Calculated properties

wurtzite AlN (P63mc), Hf on Al's site, charge -1, spin 1, about Cs symmetry, nucleus: Al with 4 N at 1.87 to 1.91 Å, 5.35 Å from the atom with the most spin, mean of 2 alike by hybrid DFT (HSE06) (remark: the ground state is unsure; the isotropic part lacks core polarization) → isotropic hyperfine parameter a for ²⁷Al 11.5 MHz, ²⁷Al anisotropic hyperfine constant b (A∥ = a + 2b) 0.56 MHz
θ-Al2O3, F-F pair (F(O)–F(O)), charge +1, spin 1/2, on the O site with 3 Al at a mean 1.83 Å and the O site with 3 Al at a mean 1.79 Å, about C1 symmetry, nucleus: Al with 3 O at 1.75 to 1.80 Å and 1 F at 1.98 Å, 2.71 Å from the atom with the most spin by PBEsol on HSE06 geometries (remark: this charge is never the stable one; the isotropic part lacks core polarization) → isotropic hyperfine parameter a for ²⁷Al 365 MHz, ²⁷Al anisotropic hyperfine constant b (A∥ = a + 2b) 19.9 MHz